Simulation summary

cubic intermetallic NaZn2 (space group Fd-3m, no. 227), under an applied pressure of 2.5 GPa
functional: r2SCAN
remark: doubtful
density of states within about 0.2 eV of the Fermi level: 0.297 states/eV per atom

tetragonal tantalum niobium phosphide (TaNb2P3) (space group I4/mmm, no. 139)
functional: LAK
density of states within about 0.2 eV of the Fermi level: 0.787 states/eV per atom

fluorite HfH2 (space group Fm-3m)
functional: r2SCAN
density of states within about 0.2 eV of the Fermi level: 0.411 states/eV per atom
mean Fermi velocity: 2.817 10⁵ m/s

monoclinic intermetallic NiCu7 (space group C2/m, no. 12), under biaxial strain of +1.2% in the (001) plane
functional: PBEsol
density of states within about 0.2 eV of the Fermi level: 0.381 states/eV per atom
energy relative to the unstrained cell: 2.926 meV/atom
mean in-plane stress, positive in tension: 3.648 GPa

TaCoAl2 (space group I4/mmm)
functional: PBEsol
remark: not the ground state
density of states within about 0.2 eV of the Fermi level: 0.999 states/eV per atom
mean Fermi velocity: 2.709 10⁵ m/s
spin polarisation near the Fermi level: -17.72 %
largest spin moment on one atom: 0.395 μB

orthorhombic ordered Ta0.5Nb0.5As0.5P0.5 (space group Imm2, no. 44), under biaxial strain of +1.5% in the (001) plane
functional: r2SCAN
remark: doubtful: the average over energy may be far from the value at the Fermi level itself, and can even change the other way
density of states within about 0.2 eV of the Fermi level: 0.155 states/eV per atom

rhombohedral intermetallic NiMn (space group R-3m, no. 166)
functional: PBEsol
remark: doubtful
density of states within about 0.2 eV of the Fermi level: 1.660 states/eV per atom
mean Fermi velocity: 2.787 10⁵ m/s

tetragonal intermetallic Ru2PtAgAl2 (space group P4mm, no. 99)
functional: PBE
density of states within about 0.2 eV of the Fermi level: 0.481 states/eV per atom
spin polarisation near the Fermi level: 11.18 %
largest spin moment on one atom: 1.423 μB